First-principles data

1. Sc4Ga2O, (100) film, about 8 Å thick (on the ordered crystal's own axes), with Y for the outermost Sc: DFT-PBEsol calculated electronic band gap 0.0 eV
2. MnSbSe₂Br(001) slab (Pnma), 12.7 Å thin film: HISS (remark: not the ground state) calculated electronic band gap 1.7 eV
3. CrW(001) slab (P4/nmm), 12.0 Å thin film: MS-PBEl calculated electronic band gap 0.0 eV
4. Zr₅NO₂, slab model of the (110) surface, thickness: approx. 10 Å, indexing: ordered cell, substitution: S for outermost O: DFT-PBEsol calculated electronic band gap 0.0 eV
5. SrY4In5 (P4/mmm), (110) surface, 8.0 Å film: HISS calculated electronic band gap 0.0 eV
6. Ru₄Zr₃Sc(10-10) slab (R-3m), 6.6 Å thin film: DFT-r2SCAN calculated electronic band gap 0.0 eV
7. Ta5Rh4Pt (P4/mmm): DFT-r2SCAN calculated electronic band gap 0.0 eV
8. In₆Ag₇(10-11) slab (R-3m), 14.4 Å thin film: HSE12 calculated electronic band gap 0.0 eV
9. RbScGeBr6 (P312), (11-20) surface, 7.0 Å film: DFT-HSE06 calculated electronic band gap 4.0 eV
10. Hf4MnRh3 (P4/mmm), (110) surface, 11.4 Å film: DFT-HSE06 calculated electronic band gap 0.0 eV
11. Ga2Te3 (Cc): DFT-HSE06 calculated electronic band gap 1.4 eV [expt.: Ga2Te3 (sphalerite type, F-43m): band gap 1.1 eV]
12. SrYAuSe3 (P21/m): optB88-vdW calculated electronic band gap 0.4 eV
13. ordered Sr₀.₈Ca₀.₂O(110) slab (I4/m), 22.6 Å thin film: DFT-HSE06 calculated electronic band gap 3.3 eV
14. La₄SrBa₂O₉ (R3): DFT-HSE06 calculated electronic band gap 4.5 eV
15. GaFeLa₂C (P4/mmm): DFT-HSE06 calculated electronic band gap 0.0 eV
16. Al₅Ni₂Pt₂Rh(110) slab (P4/mmm), 4.2 Å thin film: HSEsol+SOC calculated electronic band gap 0.0 eV
17. Ni₂RhNb (P4/mmm): HISS calculated electronic band gap 0.0 eV
18. rocksaline WMgN₂: evGW0@r²SCAN calculated electronic band gap 1.7 eV
19. Pd₂ScMg₂(10-11) slab (P-3m1), 12.7 Å thin film: DFT-HSE06 calculated electronic band gap 0.0 eV
20. Cu₂GeSTe₂ (Imm2): DFT-HSE06 calculated electronic band gap 0.0 eV
21. MgAg2SiTe4 (I-42m), (100) surface, 9.4 Å film: TASK (remark: doubtful: the cells may differ in a second way, such as a distortion that only some of them made, so their differences needn't come from the stated change) calculated electronic band gap 1.3 eV
22. ScYLa₂(11-20) slab (R3m), 3.5 Å thin film: DFT-PBEsol calculated electronic band gap 0.0 eV
23. Lu₃Y₂LaN₆ (C2/m): DFT-r2SCAN calculated electronic band gap 0.4 eV
24. AlGa₂Ni₂(11-20) slab (P-3m1), 8.0 Å thin film: HISS+SOC calculated electronic band gap 0.0 eV
25. Ni₂MoTi₃(110) slab (P4/mmm), 4.4 Å thin film: DFT-PBEsol calculated electronic band gap 0.0 eV
26. CrWO₄(010) slab (Cmmm), 13.4 Å thin film: DFT-PBEsol (remark: not the ground state) calculated electronic band gap 0.0 eV
27. Zr4WGe3 (I4/mcm): DFT-r2SCAN calculated electronic band gap 0.0 eV
28. CsS₃ (P-1): DFT-HSE06 calculated electronic band gap 2.8 eV
29. Ga₂Pt₂Ca(100) slab (P4/nmm), 6.1 Å thin film: DFT-PBEsol calculated electronic band gap 0.0 eV
30. AuBa(100) slab (Pnma), 4.1 Å thin film: DFT-PBEsol calculated electronic band gap 0.0 eV
31. ordered Si₀.₅Sn₀.₅(001) slab (Fmmm), 5.5 Å slab, dangling bonds saturated with H: DFT-r2SCAN calculated electronic band gap 1.1 eV
32. Pd₄CaGe₂ (P4₂/mnm): r²SCAN-L calculated electronic band gap 0.0 eV